Within harmonic transition-state theory on r2SCAN+rVV10//rev-vdW-DF2, surface reaction Ti(CH₃)Cl₃* → TiCl₃* + CH₃* over Si-terminated C54-phase TiSi₂(111) pre-covered by 3.7 adsorbed N(CH₃)₂ per square nanometre (in-plane cell area 1.36 nm²) (remark: the same calculation in rev-vdW-DF2 missed its lab check on clean surfaces' barriers; the barrier may be far too high, as the path may not begin at the reactant's lowest pose; any barrier to entering the layer is left out; may be too fast, as any rise to the separated fragments isn't counted) is found to have a log10(sr) at 300 °C, with sr the reactive sticking coefficient without blocking by the layer of -4.7.